ZnNbF6 in Fm-3m, -1.5% biaxial strain in the (001) plane
functional: optB86b-vdW
energy relative to the unstrained cell: 5.866 meV/atom
mean in-plane stress, positive in tension: -3.536 GPa

Ti4Mo in I4/m, +0.5% uniaxial strain along [100]
functional: EAM (force field)
energy relative to the unstrained cell: 0.111 meV/atom
uniaxial stress, positive in tension: 0.411 GPa